Formula; Space group; System; Theory; Remark; Result
Rb2KScF6; I4/m; -; GGA-PBE; -; magnetization M 0.0 Bohr magnetons per atom
GdTiSi; P4/nmm; -; r²SCAN; -; formation energy per atom -0.7 eV/atom
Sc₂Sr₃O₅Cl₂; Cmmm; -; HSE; -; volume per atom 19 Å3/atom
Rb₂NaGdCl₆ (rubidium sodium gadolinium chloride); P4/mnc; -; r2SCAN+rVV10; the magnetic order is undecided; magnetization M 0.7 Bohr magnetons per atom
NaCuFe₂S₄ (sodium copper iron sulfide); I4̄; -; r²SCAN; -; "maximum local moment m_max 3.40 μ_B; magnetic polarization J 0.00 T; energy by which FM order is favored over the best competing order -459 meV per magnetic atom"
TlMnFeS₃ (thallium manganese iron sulfide); C222₁; -; r²SCAN; -; "maximum local moment m_max 3.55 μ_B; magnetic polarization J 0.00 T"
Cs₄NiAg₂O₂ (cesium nickel silver oxide); P4₂/mmc; -; GGA-PBE; -; formation energy per atom -0.6 eV/atom
Lu-Ni-Sn compound LuNi₄Sn; F4̄3m; double counting: fixed, kelvin: 600; PBEsol+DMFT at 600 K with a fixed double counting; -; relative DMFT spectral weight of the magnetic ions at the poorer gap edge (taken as 0 for no gap or a gap set by a wide band) 0.0 %
Ba₃AsAt₃; Pmmm; -; r²SCAN; -; formation energy per atom -1.7 eV/atom
BeCN2; P42/mmc; -; r²SCAN; -; volume per atom 14 Å3/atom
Tl₄GaCl₅ (thallium gallium chloride); R3̄m; -; GGA-PBE; -; calculated bandgap energy 2.3 eV
HgPb₂O₂I₂; C2/m; -; r²SCAN; -; formation energy per atom -0.9 eV/atom
RbKAu₂Te₂ (rubidium potassium gold telluride); P3̄m1; -; r2SCAN+rVV10; -; "crystal density 6.76 g/cm3; energy relative to competing phases 2 meV atom⁻¹; cohesion energy 3.11 eV/atom; N(EF) 0.02 per eV per atom"
NiPO₄; C2/c; -; r²SCAN; -; formation energy per atom -1.8 eV/atom
Mn₉Fe₄Si₃ (manganese iron silicide); P4̄3m; -; r²SCAN; -; "maximum local moment m_max 3.30 μ_B; magnetic polarization J 0.68 T; absolute value of the spin polarization at EF 99 %"
Ca₂ThP₂ (calcium thorium phosphide); R3̄m; -; r2SCAN+rVV10; -; "crystal density 4.16 g/cm3; cohesion energy 4.88 eV/atom; N(EF) 0.432 per eV per atom"
SrNi₃O₆ (strontium nickel oxide); P2/m; -; r²SCAN; -; magnetization M 0.0 Bohr magnetons per atom
InTiCl₃ (indium titanium chloride); C2/c; -; r2SCAN+U+rVV10; -; calculated lowest direct bandgap 1.91 eV
Sc2Co3Si; P63/mmc; -; r²SCAN; -; formation energy per atom -0.5 eV/atom
Li₆Co₃I₁₄ (lithium cobalt iodide); P1̄; -; r2SCAN+rVV10; -; formation energy per atom -0.8 eV/atom
Ca-Zn-In compound CaZnIn; P6̄2m; -; r²SCAN; -; magnetization M 0.0 Bohr magnetons per atom
PbBiAs2; R3m; -; r²SCAN; -; "crystal density 8.56 g/cm3; energy relative to competing phases 75 meV atom⁻¹; cohesion energy 2.69 eV/atom; N(EF) 0.57 per eV per atom"
CoLuI₄F; P4̄2c; transition: Néel; r2SCAN+U fit to orders; -; "Curie–Weiss temperature ΘCW from exchange parameters fitted to magnetic orderings -1 K; width of the magnon spectrum from mapping the energies of magnetic orders onto a spin model 1 meV"
La₄NiSb₄ (lanthanum nickel antimonide); Immm; -; r²SCAN; -; magnetization M 0.0 Bohr magnetons per atom
K4Nb2Mo3O16; Fmm2; -; r²SCAN; -; formation energy per atom -2.4 eV/atom
Na₂SnS₃ (sodium tin sulfide); C2/m; -; GGA-PBEsol; -; formation energy per atom -0.9 eV/atom
Li-Ga compound Li₃Ga₂; R3̄m; -; r²SCAN; -; "G-modulus 38 GPa; Young's modulus (Y) 88 GPa"
YHBr₂; P6₃/mmc; -; diffusion Monte Carlo on cohesion (with LDA's fixed nodes, against r2SCAN+rVV10); -; ΔE_coh (DMC − DFT) -0.01 eV/atom
KCrCl₃ (potassium chromium chloride); Ibam; -; r2SCAN+U; -; volume per atom 25 Å3/atom
La-Mg-Cd compound La₃Mg₄Cd₄; R3̄m; -; r²SCAN; -; "crystal density 5.49 g/cm3; cohesion energy 2.33 eV/atom; N(EF) 0.417 per eV per atom"
KLiN₂O₆; R3̄; -; r2SCAN+rVV10; -; formation energy per atom -1.1 eV/atom
LiMg₂MnH₆ (lithium magnesium manganese hydride); Fm3̄m; -; HSE; -; calculated lowest direct bandgap 3.90 eV